Calculated properties

According to r²SCAN, monoclinic La$_{3}$YO$_{6}$ in Pm, #6 ((001) plane strained biaxially by -1.5%, remaining dimensions unchanged) has an avg. NN distance r$_{NN}$ of 2.332 Å, a d$_{min}$(Y–first shell) of 2.227 Å and a longest Y–neighbour distance in the first coordination sphere of 2.241 Å.
According to PBE, tetragonal SnPbSi$_{6}$ in P$\bar{4}$2m, #111 (using the SnGeSi$_{6}$ cell parameters) has an avg. NN distance r$_{NN}$ of 2.398 Å and a ⟨d⟩ from the Pb site to its 4 NNs of 2.567 Å.
According to PBE, monoclinic SnGeSi in Cm, #8 ((001) plane strained biaxially by +1.6%, remaining dimensions unchanged) has an avg. NN distance r$_{NN}$ of 2.505 Å, a d$_{min}$(Si–first shell) of 2.389 Å and a longest Si–neighbour distance in the first coordination sphere of 2.647 Å.
According to PBEsol, monoclinic Zr$_{2}$VN$_{3}$ in C2/m, #12 ((001) plane strained biaxially by +2%, remaining dimensions unchanged) has an avg. NN distance r$_{NN}$ of 2.146 Å, a d$_{min}$(N–first shell) of 2.119 Å and a longest N–neighbour distance in the first coordination sphere of 2.352 Å.
According to PBE, tetragonal NaSr$_{2}$Ta$_{3}$O$_{10}$ in P4/mmm, #123 (using the NaCa$_{2}$Ta$_{3}$O$_{10}$ cell parameters) has an avg. NN distance r$_{NN}$ of 2.080 Å and a ⟨d⟩ from the Sr site to its 12 NNs of 2.796 Å.
At the r²SCAN level, monoclinic Pt$_{6}$Si$_{5}$ in P2$_{1}$/m, #11 (uniaxially strained by -3% along [010], zero transverse strain) shows an avg. NN distance r$_{NN}$ of 2.383 Å, a d$_{min}$(Pt–first shell) of 2.322 Å and a longest Pt–neighbour distance in the first coordination sphere of 2.971 Å.
According to PBEsol, TaPd3 in Pm-3m (on the lattice of TaRh3) has an avg. NN distance r$_{NN}$ of 2.720 Å and a ⟨d⟩ from the Pd site to its 12 NNs of 2.720 Å.
At the PBEsol level, orthorhombic Mn$_{2}$Fe$_{3}$ in Fmmm, #69 (uniaxially strained by +2.4% along [010], zero transverse strain) shows an avg. NN distance r$_{NN}$ of 2.400 Å, a d$_{min}$(Mn–first shell) of 2.359 Å and a longest Mn–neighbour distance in the first coordination sphere of 2.438 Å.